Computed values

GaS (gallium(II) sulfide), 2D sheet by PBE -> valence band maximum below the vacuum level 6.37 eV
rhombohedral SbI3 (R-3), sheet, 1 layer by PBE+D3(BJ) -> valence band maximum below the vacuum level 6.07 eV
Ga2TeS, sheet by r2SCAN -> valence band maximum below the vacuum level 5.76 eV
Cd2AsI (P3m1, #156), 2D sheet, 1L by PBE+D3(BJ)+SOC -> valence band maximum below the vacuum level 4.08 eV
In2TeSe (R3m), sheet, 2 layers by r2SCAN+D3(BJ) -> valence band maximum below the vacuum level 5.71 eV
TiSSe, 2D sheet by LDA (remark: doubtful) -> valence band maximum below the vacuum level 6.50 eV
Si3N4, (0001) film, about 7 Å thick by LDA -> valence band maximum below the vacuum level 6.19 eV
bulk Janus 3R-MoSSe, 2D sheet, 3L by HSE06 (remark: doubtful) -> valence band maximum below the vacuum level 4.18 eV